Computed values

crystal  space group  case  method  remark  result
gas-phase dissociative electron attachment e⁻ + Al(Me-amd) → Al⁻ + Me-amd  -  Me-amd: N,N'-dimethylacetamidinato  PBE0-D3(BJ)//ωB97X-D3(BJ)  not checked against measurements  thermodynamic threshold (T = 0 K) 3.73 eV
Ge  -  substitutional nitrogen dopant, total magnetic moment 1 μB for q = 0 and 0 μB for q = -1, metastable configuration at q = 0  HISS  such values missed their lab check  relaxation energy in charge state 0, from the equilibrium geometry of charge state -1 0.39 eV; Huang–Rhys factor S for relaxation in charge state 0 from the geometry of charge state -1 24; effective phonon frequency ħΩ for charge state 0 in the 0/-1 configuration coordinate diagram 16 meV; relaxation energy in charge state -1, from the equilibrium geometry of charge state 0 0.33 eV; Huang–Rhys factor S for relaxation in charge state -1 from the geometry of charge state 0 21; effective phonon frequency ħΩ for charge state -1 in the 0/-1 configuration coordinate diagram 16 meV
4H-SiC  P63mc, #186  tungsten at an interstitial site, 4H polytype, charge +1, spin 1/2, about C3v symmetry, nucleus: C with 4 Si at 1.88 to 2.00 Å and 1 W at 2.31 Å, 2.31 Å from the atom with the most spin, mean of 3 alike  PBEsol on HSE06 geometries  -  carbon-13 contact hyperfine coupling -3.50 MHz; anisotropic ¹³C HFC A_aniso (A∥ = A_iso + 2A_aniso) 0.37 MHz; local spin population from Voronoi analysis 0.011 electrons
theta-Al2O3  -  defect pair of a vacant oxygen site and nitrogen substituting for oxygen, lowest-energy state along the hop path  GGA-PBEsol  a rival form or path lies close; not checked against measurements  lowest eigenvalue of the elastic dipole tensor in charge state +1, with the Fermi level at the VBM (positive for lattice expansion) 1.0 eV; P2 (principal elastic dipole components ordered P1 ≤ P2 ≤ P3, positive = expansive), q = +1, EF = E_VBM 2.8 eV; P_max(q = +1, EF = E_VBM), largest eigenvalue of the elastic dipole tensor (positive = expansion) 8.7 eV
P21/c monoclinic phase of ZrO2 with Y dopants at 6.25% of cation sites and charge-neutralizing O vacancies at 1.56% of sites  -  epitaxially strained to the (111) plane of the polar phase at +1% biaxial strain, in its own lowest-energy orientation, single Zr30Y2O63 SQS  r²SCAN+rVV10  -  mean Born dynamical charge of Y 3.95 e; mean Born dynamical charge of Zr 5.28 e; mean Born dynamical charge of O -2.64 e
the aqueous conversion of [Co(C2H4O7P2)(H2O)3]⁻ (octahedral, quintet, ligand bound by 1 alcohol O and 2 phosphoryl O, protonated at phosphoryl O) to [Co(C2H4O7P2)(H2O)4]⁻ (octahedral, singlet, ligand bound by 2 phosphoryl O, protonated at alcohol O)  -  balanced by liquid water; ligand, in any protonation state: 1-hydroxyethane-1,1-diphosphonate  LC-ωPBE-D3(BJ)/SMD//B3LYP-D4 with no outer waters  not checked against measurements; a ligand is largely a radical, so the oxidation state is only formal  standard Gibbs energy change (ΔG°, 25 °C) 34.8 kJ/mol
non-crystalline SiO2 with 4.1 surface OH groups per square nanometer  -  reaction [CHO2]* + Hf(NMe2)4 → NMe2* + [CHO2]Hf(NMe2)3 (Hf(NMe2)4 = tetrakis(dimethylamido)hafnium) at a full inhibitor layer of HCOOH (bound by HCOOH + OH* → CHO2* + H2O; 4.1 per nm²), less one molecule per cell,, simulation cell cross-section 1.45 nm²  ωB97M-V//r²SCAN+rVV10  not checked against measurements; a higher saddle may lie on the way; one patch of a glass that a learned potential made; the slab has a lower form  ΔETS (vs. separated reactants) -0.37 eV; surface reaction barrier starting from the adsorbed state 0.81 eV
HfSiO4 glass  -  one H2O molecule, transition state for passage through the bottleneck of one cell (ring of 2 Hf, 5 Si and 7 O), centred 1.46 Å from the nearest atom of the undeformed glass, tightest contact H to O at 1.60 Å  r²SCAN+rVV10  a learned potential made the glass; for the intact gas, which may also react with the glass; a lower path may be missing  ω_harm of the guest (highest mode, fixed host) 3740 cm-1; 2nd highest harmonic eigenfrequency of the guest with the glass immobilised 3310 cm-1; 3rd highest harmonic frequency of the guest (host atoms fixed) 1640 cm-1; guest harm. vib. freq. (4th highest, glass fixed) 980 cm-1; guest harm. vib. freq. (5th highest, glass fixed) 690 cm-1; guest harm. vib. freq. (6th highest, glass fixed) 450 cm-1
the gas-phase dissociation GeH3(vinyl) → GeH3 + C2H3  -  -  r²SCAN-D4//ωB97X-D3(BJ)  not checked against measurements  BDE(0 K) 3.37 eV
an isolated pair of neutral In atoms  -  lowest electronic state found, relative to the separate atoms  scalar-relativistic r²SCAN  not checked against measurements  pair potential V(r) at r = 1.4 Å 48.57 eV; pair potential V(r) at r = 1.5 Å 31.47 eV; pair potential V(r) at r = 1.6 Å 20.37 eV; pair potential V(r) at r = 1.8 Å 8.219 eV; pair potential V(r) at r = 2 Å 2.762 eV; pair potential V(r) at r = 2.2 Å 0.277 eV
the gas-phase reaction InH2(NEtMe) → InH(NEtMe) + H  -  -  PBE0-D3(BJ)  -  In-H bond length to the leaving ligand in the reactant 1.718 Å; total Mayer-Wiberg bond order to the leaving ligand 0.93; reciprocal of the compliance constant of the bond that breaks 192 N/m; Σq_Bader over the atoms of the leaving ligand, reactant state -0.36 e; electronic dissociation energy with fragments kept at their geometries in the reactant 305 kJ/mol
Cu5 supported on (2×1)-reconstructed Si0.5Ge0.5(100) with a single H bonded to each atom of every surface dimer  -  unreacted with the surface  GGA-PBEsol  the same calculation in r2SCAN+rVV10 missed its lab check; rests on an intact structure that is metastable against reacting with the surface  energy of the heaped or upright form less the flat-lying form 0.27 eV
sinoite (Si2N2O)  -  defect pair of a nitrogen antisite on the oxygen site and fluorine substituting for oxygen, charge 0, Cs symmetry, local vibrational mode: the 2nd highest of 2, in a phonon gap  HSE06 at r²SCAN's lattice  its lab check passed, but had no case like this; may lie within the host's longitudinal optical band  harmonic wavenumber 804 cm-1
an adlayer of NH on Si-terminated IrSi(011) (axes b < a < c)  -  1.57 nm² cell  rev-vdW-DF2  the surface itself rearranges; lies above a mixture of thinner and denser layers in rev-vdW-DF2  work function at an adsorbate density of 12.7 nm⁻² 4.17 eV; Bader net charge per adsorbed species (mean) at 12.7/nm² -1.15 e; work function at an adsorbate density of 14.0 nm⁻² 3.90 eV; Bader net charge per adsorbed species (mean) at 14.0/nm² -1.13 e; work function at an adsorbate density of 14.6 nm⁻² 4.38 eV; Bader net charge per adsorbed species (mean) at 14.6/nm² -1.11 e
dissociative electron ionisation of an isolated ReO2F molecule giving neutral ReO2, F⁺ and 2 outgoing electrons  -  -  B2GP-PLYP-D3(BJ)//ωB97X-D3(BJ)  not checked against measurements  thermodynamic threshold (T = 0 K) 23.51 eV
reaction Al(C2H5)3* → Al(C2H5)2* + C2H5* on Al-terminated RuAl(100) precovered with 4.7 C2H5 per nm²  -  cell cross-section 1.07 nm^2  rev-vdW-DF2  the barrier may be too high, as the path starts above the reactants' lowest state; the layer rearranges into a higher form than its reference, and a lower one may exist  Al-C bond length in the transition state (breaking bond) 2.58 Å; imaginary frequency of the transition state (magnitude, rigid slab) 61 cm-1; total net Bader charge of the adsorbed species in the TS geometry -0.78 e; ZPVE correction to the forward barrier height 0.03 eV
adsorbed HF on bare Ru(0001)  -  molecular adsorption, coverage 0.99 nm⁻²  r²SCAN+rVV10  this method missed its lab check  adsorption energy (negative if bound) -0.32 eV
Ta2O5 glass  -  reaction Ta-O + H2 → Ta-H + H-O of one molecule with one Ta-O bond, bond selected as typical, Ta–O distance 2.05 Å, first shell of 6 O for the attacked Ta and 3 Ta for the leaving O, Ta–O–Ta angles involving the bond 108°, 124°  PBE0-D3(BJ) on r²SCAN+rVV10 geometries  the same calculation in r2SCAN+rVV10 missed its lab check on reaction energies; a learned potential made the glass; the search is unsure in glasses with a metal; reducing the cations instead may be far more favourable; the attacked bond doesn't fully break  overall reaction energy from the free gas molecule and guest-free glass to the product (negative if downhill) 1.26 eV
monoclinic Hf0.5Zr0.5O2 (P21/c)  -  epitaxially strained to the (101) plane of the polar phase at -3% biaxial strain, in its own lowest-energy orientation, single Hf16Zr16O64 SQS  DFT-LDA  not checked against measurements; the monoclinic phase is strongly distorted  mean static relative permittivity at constant strain 22.4; static permittivity normal to the film (at fixed strain, with its long axis at about 45° to the film's normal, its twofold axis in the film's plane and the normal within its acute angle) 20.4; direction-averaged optical permittivity 5.14; lowest eigenvalue of the clamped static dielectric tensor 16.8; intermediate principal low-frequency dielectric constant at constant strain, ionic plus electronic 20.2; largest principal static εr at constant strain 30.3
model native oxide of W: a-WO3, 4.1 OH nm⁻²  -  MoO2Cl2 adsorbed on a full inhibitor layer of ethanol (bound by EtOH + OH* → C2H5O* + H2O; 3.4 per nm²), less one molecule per cell,, simulation cell cross-section 1.46 nm²  transition-state theory on HSE06-D3(BJ)//r²SCAN+rVV10  not checked against measurements; one patch of a glass that a learned potential made; with estimated vibrations  Arrhenius E_des for intact molecular desorption at 400 °C 0.82 eV; common logarithm of k_des in s⁻¹ for the molecularly adsorbed species leaving intact at 250 °C 10.0; common logarithm of k_des in s⁻¹ for the molecularly adsorbed species leaving intact at 400 °C 11.7; common logarithm of k_des in s⁻¹ for the molecularly adsorbed species leaving intact at 550 °C 12.8
amorphous In-Ga-Zn oxide (In:Ga:Zn = 4:2:3)  -  Zn atom (bonded to 3 O at 1.87 to 1.95 Å), defect-free, quenched sample 3  r²SCAN  such values missed their lab check; a learned potential made the glass  ⁶⁷Zn quadrupole coupling constant (C_Q) 53.1 MHz; asymmetry parameter η of the electric field gradient tensor 0.35
gaseous SnCl2(NC4H8)  -  name: dichloro(pyrrolidino)tin  ωB97M-V//ωB97X-D3(BJ)  not checked against measurements  EA (adiabatic) 3.01 eV
[SnF(H2O)3]⁺(aq) = [SnF(OH)(H2O)2](aq) + H⁺(aq)  -  -  r²SCAN-D4/SMD//B3LYP-D4 with 12 explicit outer waters  the same calculation in ωB97M-V/SMD missed its lab check; the method's mean absolute error on like measurements is 2.6 log units  pKa value at 25 °C 4.0
dissociative electron capture by gaseous Si5H12 to form the Si(SiH3)3⁻ anion and neutral SiH3  -  -  PBE0-D3(BJ)//ωB97X-D3(BJ)  not checked against measurements  thermodynamic threshold (T = 0 K) 0.66 eV